With SCAN, we obtain for the lanthanum scandium aluminum oxide LaScAl2O6 (space group P-3m1) an electron effective mass of 0.42 m_e.